DFT results

Crystal, Symmetry, Case, Method, Result
β-NaFeO2-type ZnGeN2, -, "(010) surface plane, d_slab = 16.0 Å", DFT (PBEsol), electron affinity 4.45 eV
Ca1 Ir2 Zr1, No. 123, "(110) surface plane, d_slab = 4.5 Å", DFT (r2SCAN), mean distance to the nearest neighbour 2.729 Å; distance between the film's outermost nuclei 2.724 Å; shortest distance between two atoms 2.609 Å
O6 Ru1 Sr4, No. 167, -, DFT (PBEsol), density of states within about 0.4 eV of the Fermi level 0.314 states/eV per atom; spin polarisation near the Fermi level -84.51 %; largest spin moment on one atom 1.060 μB
Mo1 Se4 Ti1, -, "As-for-Se substitution (next to 1 Mo and 2 Ti) in a sheet, As doping level: 4.17%", hybrid DFT (HSE06), density of states within about 0.4 eV of the Fermi level 0.187 states/eV per atom